Simulation summary

GaTlCu2S4 [I-4, No. 82] was studied in LDA, where its lowest optical phonon at the zone centre (negative if imaginary) equals 68.75 cm⁻¹.
CuPt [P4/mmm, No. 123] (external pressure of 12 GPa) was studied in PET-OMat-S (machine-learned potential), where its lowest optical phonon at the zone centre (negative if imaginary) equals 181.3 cm⁻¹.